- monoclinic YMn2AlO2(BO3)2 (Pc): r2SCAN+U energy above the hull (EAH) 67 meV per atom, ρ 4.12 g/cm³
- orthorhombic MnFe (Pmma): r2SCAN average spin moment ms per Mn site including the moments it induces 3.64 μB, average spin moment ms per Fe site including the moments it induces 2.74 μB
- tetragonal Mg6AuGa (I4/mmm): r2SCAN plasma energy 6.59 eV, square root of the mean-square Fermi velocity 9.73 ×10⁵ m/s, figure of merit ρ0λ 12.0 ×10⁻¹⁶ Ω m², minimum plasma frequency 5.13 eV, Drude plasma energy (maximum over directions) 7.22 eV, product of resistivity and electron mean free path along the most favourable axis 10.4 ×10⁻¹⁶ Ω m²
- rhombohedral Ni3Ga2 (R-3m): r2SCAN L* (CIELAB colour) 73, CIELAB red-green coordinate a* 6, colour coordinate b* 10, C* 12
- tetragonal Fr2GaF5 (P4/mmm): r2SCAN shifted to the HSE06 gap with spin–orbit coupling ordinary index no at 589 nm (E ⊥ c) 1.49, real part of the refractive index for E ∥ c at 589 nm 1.50
- tetragonal Fe5Ni4 (I4/mmm): r2SCAN elastic stiffness constant C11 295 GPa, elastic stiffness constant C12 93.4 GPa, elastic stiffness constant C13 181 GPa, elastic stiffness constant C33 220 GPa, elastic stiffness constant C44 101 GPa, elastic stiffness constant C66 51.3 GPa
- trigonal Pt2Ag3Au (P-3m1): r2SCAN V/N 16.4 A^3/atom
- Sc4Ni2RhGa (R-3m): r2SCAN interband part of Im ε(ω) at a photon energy of 0.5 eV 153, interband part of Im ε(ω) at a photon energy of 0.75 eV 46, interband part of Im ε(ω) at a photon energy of 1 eV 25, interband part of Im ε(ω) at a photon energy of 1.25 eV 14, interband part of Im ε(ω) at a photon energy of 1.5 eV 9.5, interband part of Im ε(ω) at a photon energy of 2 eV 10
- monoclinic NaTl3Te2 (C2/m): r2SCAN+rVV10 Na-site Vzz -0.34 ×10²¹ V/m², Na quadrupolar asymmetry parameter ηQ 0.71, magnitude of the Na quadrupole coupling constant 0.866 MHz, highest NQR transition frequency for Na 0.467 MHz
- monoclinic C20H8S2 (P21/c): r2SCAN+rVV10 shifted to the HSE06 gap calculated blueshift of the absorption onset from the bandgap 0.00 eV, threshold energy for direct absorption of 10 per micrometer 2.44 eV, coefficient of direct absorption for 589 nm light 0.00 per μm, limiting efficiency of a 0.5-micrometre-thick solar cell based on the direct absorption spectrum 13.7 %
- hexagonal CaLaPd4In2 (P-6m2): r2SCAN partial DOS of Ca 3d states at EF per eV and Ca atom 0.30, partial DOS of La 5d states at EF per eV and La atom 0.81, partial DOS of La 4f states at EF per eV and La atom 0.068, partial DOS of Pd 4d states at EF per eV and Pd atom 0.18, partial DOS of In 5s states at EF per eV and In atom 0.056, partial DOS of In 5p states at EF per eV and In atom 0.69
- monoclinic Sc6P2TeSe3 (C2/m): HSE06 calculated band gap in the presence of spin-orbit coupling 0.00 eV